DFT results

Q: What does ωB97X-D3(BJ) give for the gas-phase oxidative addition of CH3OH to RuH2(PF3)3 to form RuH3(CH3O)(PF3)3 (remark: a species has a lower, rearranged form; a species is a high-lying quintet, not what would really form)?
A: The separation in the product of the oxygen and hydrogen atoms whose bond was cleaved is 2.86 Å, the MBO of the broken O–H bond in the product is 0.00, the interatomic distance R(Ru-O) of the newly created bond in the product is 1.91 Å, the MBO(Ru–O) for the new bond in the product is 0.91, the interatomic distance R(Ru-H) of the newly created bond in the product is 1.72 Å and the MBO(Ru–H) for the new bond in the product is 0.70.

Q: What does ωB97X-D3(BJ) give for the gas-phase abstraction Si(CH3)3(N(CH3)2) + O → Si(CH2)(CH3)2(N(CH3)2) + OH?
A: The O-H bond length in the second product (bond formed by the reaction) is 0.98 Å, the BO_Mayer(O–H) of the new bond in product 2 is 0.99 and the Hirshfeld (stockholder) charge on the second product's O atom is -0.17 e.

Q: What does ωB97X-D3(BJ) give for the gas-phase oxidative addition CuCp + H2O → CuHCp(OH)?
A: The separation in the product of the oxygen and hydrogen atoms whose bond was cleaved is 2.39 Å, the MBO of the broken O–H bond in the product is 0.04, the interatomic distance R(Cu-O) of the newly created bond in the product is 1.79 Å, the MBO(Cu–O) for the new bond in the product is 1.02, the interatomic distance R(Cu-H) of the newly created bond in the product is 1.44 Å and the MBO(Cu–H) for the new bond in the product is 0.79.